Calculated properties

[r²SCAN] Fe8Co7Ni (space group P4/mmm): theoretical density = 8.33 g/cm³, signed distance to the hull of all other phases (positive above) = 21 meV atom⁻¹, atomisation energy per atom = 4.88 eV atom⁻¹, total DOS at the Fermi energy = 0.53 per eV per atom
[r²SCAN+rVV10] As4 Cs2 P3 Tl1 (space group Cc), (11-1) surface: surface energy = 0.16 J/m2
[GGA-PBEsol] ScNbMoC3 (space group P3m1): E_f = -0.47 eV atom⁻¹
[HSE06] Al6 O12 W1 (space group R-3): E_f = -2.90 eV atom⁻¹
[r²SCAN] WC-type chromium monocarbide: E_f = 0.09 eV atom⁻¹
[HSE06 with spin-orbit coupling] As1 Bi1 I1 S1 Sb1 Te3 (space group R3m): bandgap calculated using HSE06 with SOC = 0.37 eV, VBM spin splitting (HSE06) = 168 meV, CB-edge spin splitting Δc from HSE06 = 268 meV, linear spin-splitting coefficient at the conduction band minimum (HSE06) = 3.68 eV Å, relative weight of the Rashba component in the HSE06 conduction-band-edge spin texture = 100 %, single-axis share of the spin texture at the conduction band minimum in HSE06 = 50 %
[Boltzmann equation in the hybrid HSE06] La3YW4B16 (space group Pm), temperature: 300: Tr(κph)/3 at 300 K at the HSE06 level = 35.7 W/mK, κL along the lowest-κ direction at 300 K (HSE06, BTE) = 25.32 W/mK, ratio of maximum to minimum directional lattice thermal conductivity at 300 K from the Boltzmann transport equation with HSE06 = 2.00, HSE06 mean relative line width of the phonon modes at 300 K from the Peierls-Boltzmann equation = 0.39 %, relative coherence contribution to the lattice thermal conductivity at 300 K (BTE, HSE06) = 0.55 %
[revTPSS] iron monoaluminide (space group P2₁3): theoretical density = 5.49 g/cm³, total DOS at the Fermi energy = 0.83 per eV per atom; vs experiment: FeAl (Pm-3m): density = 5.6 g/cm³
[HSE06] CaScTaNbO3N3 (space group R3): high-frequency dielectric constant ε∞ = 6.44, lowest zone-centre optical mode frequency = 132 cm^-1, wavenumber of the highest vibrational mode at the Brillouin zone center with TO–LO splitting = 968 cm^-1
[r²SCAN] In1 O1 Ti3 (space group Cmcm): incompressibility = 141 GPa
[r²SCAN] Mn20 Si7 Ti1 (space group R-3): E_f = -0.25 eV atom⁻¹
[r²SCAN+rVV10] Al1 As1 Be4 K1 P3 (space group Imm2), (001) surface (remark: may be polar): surface energy = 1.08 J/m2